Calculated properties

compound; space group; case; theory; remark; result
Ba2CuAuO4; P4/mmm, #123; -1% biaxial strain in the (100) plane; r2SCAN meta-GGA; -; mean atomic volume 16.6 A^3/atom
RbRhTe2; P-3m1, #164; -; r2SCAN meta-GGA; -; E_f -0.73 eV/atom
RbVI6; C2/m; -; DFT (PBEsol); doubtful; b 7.179 Å
K3Ta2BiO9; P-3m1, #164; +0.75% biaxial strain in the (0001) plane; MACE-MPA-0 (machine-learned potential); -; mean atomic volume 14.0 A^3/atom
ordered Nb2Te0.5Se0.5; Imma, #74; -; HISS; -; density of states within about 0.4 eV of the Fermi energy 0.457 states/eV per atom
Al5P3As2; R3m; -2.4% biaxial strain in the (0001) plane; DFT (PBEsol); -; "lowest zone-center optical phonon frequency (negative if imaginary) 52.81 cm⁻¹; orientation-averaged phonon thermal conductivity at 300 K 39.54 W/m-K; basal-plane (⊥ c) lattice thermal conductivity at T = 300 K 45.36 W/m-K; mean κ_lat of the monoisotopic crystal at T = 300 K 39.54 W/m-K"
MgLuNO; P4/mmm, #123; on the lattice of MgScNO; r2SCAN meta-GGA; -; computed energy band gap 0.73 eV
CaPbMo2O8; I-4; -; DFT (PBEsol); -; mean atomic volume 13.8 A^3/atom